DFT results

* Cu2MnTi3(PO4)6 (P1, no. 1): r2SCAN+U minimum phosphorus–oxygen bond distance d_min 1.49 angstrom, minimum titanium–oxygen bond distance d_min 1.87 angstrom, minimum manganese–oxygen bond distance d_min 1.89 angstrom, minimum copper–oxygen bond distance d_min 2.02 angstrom